Calculated properties

compound; space group; system; method; γ_surf [J/m²]
CuInSi4P4; P1; (110) surface; r2SCAN; 1.03
CsSr3Cu11AuO16(11-1) surface; C2/m, no. 12; -; r2SCAN; 0.63
YPd4Cu6Au2 intermetallic; Cm, no. 8; (100) face; r2SCAN; 1.38
ordered Cd0.5Zn1.5AsCl(010) surface; Pmc21, no. 26; -; r²SCAN+rVV10; 0.48